- CeP (Cmmm, No. 65): DFT (r2SCAN) convex hull distance ΔE_hull 384 meV atom⁻¹, atomization energy per atom 5.06 eV atom⁻¹, crystal density 6.20 g cm⁻³; vs experiment: CeP (Fm-3m): density 5.56 g/cm³ (X-ray)
- Y3Al2 (P4_2/mnm, No. 136): DFT (r2SCAN) convex hull distance ΔE_hull 0.0 meV atom⁻¹, atomization energy per atom 4.31 eV atom⁻¹, density of states at the Fermi level 0.67 per eV per atom, bare linear specific-heat coefficient γ_b 7.90 mJ/(mol K²), crystal density 4.09 g cm⁻³; vs experiment: Y3Al2 (phase not stated): density 4.101 g/cm³ (X-ray density)